LDA predicts that a parallel bilayer of MoSe2 on WSe2 midway between AbA BcB and AbA CaC stacking (sites lettered from the bottom, anions in capitals, strained to a common lattice, doped by two symmetric gates, carriers at 300 K, atoms held fixed) (remark: not checked against measurements) has an electronic free energy minus that of the AbA BcB-stacked structure, both doped with 3×10¹³ holes per square centimeter of 22.12 meV per unit cell, an electronic free energy minus that of the AbA BcB-stacked structure, both doped with 1×10¹³ holes per square centimeter of 21.04 meV per unit cell, an electronic free energy minus that of the AbA BcB-stacked structure, both doped with 0.3×10¹³ holes per square centimeter of 20.56 meV per unit cell, an electronic free energy relative to AbA BcB stacking with no carriers of 20.34 meV per unit cell, an electronic free energy minus that of the AbA BcB-stacked structure, both doped with 0.3×10¹³ electrons per square centimeter of 20.29 meV per unit cell and an electronic free energy minus that of the AbA BcB-stacked structure, both doped with 1×10¹³ electrons per square centimeter of 20.17 meV per unit cell. rev-vdW-DF2 gives an R-type MoS2 homobilayer midway between the AbA BcB and AbA CaC registries (sites lettered from the bottom, anions in capitals, doped by two symmetric gates, carriers at 300 K, atoms held fixed) (remark: not checked against measurements) an electronic free energy minus that of the AbA BcB-stacked structure, both doped with 3×10¹³ holes per square centimeter of 17.36 meV per unit cell, an electronic free energy minus that of the AbA BcB-stacked structure, both doped with 1×10¹³ holes per square centimeter of 16.66 meV per unit cell, an electronic free energy minus that of the AbA BcB-stacked structure, both doped with 0.3×10¹³ holes per square centimeter of 16.35 meV per unit cell, an electronic free energy relative to AbA BcB stacking with no carriers of 16.21 meV per unit cell, an electronic free energy minus that of the AbA BcB-stacked structure, both doped with 0.3×10¹³ electrons per square centimeter of 16.23 meV per unit cell and an electronic free energy minus that of the AbA BcB-stacked structure, both doped with 1×10¹³ electrons per square centimeter of 16.24 meV per unit cell.